DFT results

[r2SCAN+rVV10] alpha-cristobalite SiO2 (101) surface, single silanol coverage 4.9 /nm², reaction O-AlMe(OiPr)* + O3 → O-AlMe(OCMe2-OOOH)* (oxidant's insertion; following O-H* + AlMe2(OiPr) → O-AlMe(OiPr)* + CH4; the grafted Al is bonded to one O and one OH of the surface), surface cell area 1.63 nm² (remark: the saddle covers only part of the step): ZPE correction to the activation barrier, relative to the adsorbed state = -0.15 eV, zero-point vibrational contribution to the energy of the activated complex, relative to the separated reactants = -0.13 eV